r²SCAN+D3(BJ)+SOC predicts that the (110) Cs3IrH6 surface (Fm-3m, No. 225) (9.5 Å thick layer) has an E_vac − E_VBM of 2.98 eV.

LDA gives an ultrathin sheet of InGa3Se4 (P2/m, No. 10) (N = 2 layers) an E_vac − E_VBM of 5.73 eV.

PBEsol predicts that the (101) Cs2TeI4 surface (I4/mmm, No. 139) (19.3 Å thick layer) has an E_vac − E_VBM of 4.92 eV.

r²SCAN+rVV10 gives an ultrathin sheet of ScInSnF6 (P3, No. 143) (1 ML) (remark: doubtful) an E_vac − E_VBM of 7.40 eV.

r²SCAN gives the (100) surface of Ba2Si3O8 (P21/c) (12.4 Å film) an E_vac − E_VBM of 5.57 eV.

HSE06 predicts that the (110) strontium pyrotantalate surface (C2/m, No. 12) (11.2 Å thick layer) has an E_vac − E_VBM of 7.04 eV.

r²SCAN gives the (11-20) surface of InGa4P2Sb3 (R3m) (8.4 Å film) an E_vac − E_VBM of 5.02 eV.

HSE06 predicts that the (010) KTlCdSnTe4 surface (I222, No. 23) (12.6 Å thick layer) has an E_vac − E_VBM of 6.01 eV.